According to RPBE, a (100)-oriented surface of PdSO3 (P2_1/m) has an adsorption energy of H by RPBE of 0.74 eV.
At the RPBE level, a (110)-oriented surface of Li15Sn4 (I-43d) shows an adsorption energy of H by RPBE of -0.49 eV, an adsorption energy of OH by RPBE of -2.08 eV and an adsorption energy of H less that of OH by RPBE of 1.60 eV.
At the RPBE level, a (105)-oriented surface of NbNi4 (Imma) shows an adsorption energy of H by RPBE of -0.55 eV, an adsorption energy of S by RPBE of -2.45 eV and an adsorption energy of H less that of S by RPBE of 1.90 eV.
According to RPBE, a (01-18)-oriented surface of Zr4CN3 (R-3m) has an adsorption energy of H by RPBE of -0.03 eV, an adsorption energy of N by RPBE of -0.11 eV and an adsorption energy of H less that of N by RPBE of 0.079 eV.
According to RPBE, a (001)-oriented surface of Ti3Nb2 (I4/mmm) has an adsorption energy of H by RPBE of -0.86 eV.
At the RPBE level, the (0001) surface of Mg4Al3 (P6/mmm) shows an adsorption energy of H by RPBE of 0.04 eV.
At the RPBE level, a (010)-oriented surface of ZrFe6Al6 (Immm) shows an adsorption energy of H by RPBE of -0.67 eV.
According to RPBE, YPt2Ge (Pnma) has an adsorption energy of H by RPBE of -0.35 eV, an adsorption energy of S by RPBE of -1.638 eV and an adsorption energy of H less that of S by RPBE of 1.29 eV.
At the RPBE level, a (110)-oriented surface of B2 RhIn (slab: large) shows an adsorption energy of H by RPBE of -0.24 eV, an adsorption energy of S by RPBE of -0.851 eV and an adsorption energy of H less that of S by RPBE of 0.61 eV.
At the RPBE level, a (10-10)-oriented surface of kotulskite (PdTe) shows an adsorption energy of H by RPBE of 0.25 eV, an adsorption energy of OOH by RPBE of 4.264 eV and an adsorption energy of H less that of OOH by RPBE of -4.02 eV.
At the RPBE level, a (100)-oriented surface of maslovite (BiPtTe) shows an adsorption energy of H by RPBE of -0.15 eV.
At the RPBE level, Zr4BN (Imma) (remark: −0.92 eV on another face) shows an adsorption energy of H by RPBE of -1.228 eV.
At the RPBE level, a (111)-oriented surface of NbNi4Rh (F-43m) shows an adsorption energy of H by RPBE of -0.57 eV, an adsorption energy of S by RPBE of -2.33 eV and an adsorption energy of H less that of S by RPBE of 1.76 eV.
At the RPBE level, a (01-12)-oriented surface of Ca3UO6 (R-3) shows an adsorption energy of H by RPBE of -0.35 eV.
According to RPBE, a (111)-oriented surface of PtSi2 (Fm-3m) has an adsorption energy of H by RPBE of -0.26 eV, an adsorption energy of CO by RPBE of -0.13 eV and an adsorption energy of H less that of CO by RPBE of -0.13 eV.
According to RPBE, Nb2C (P-3m1) (remark: −1.11 eV on another face) has an adsorption energy of H by RPBE of -1.31 eV.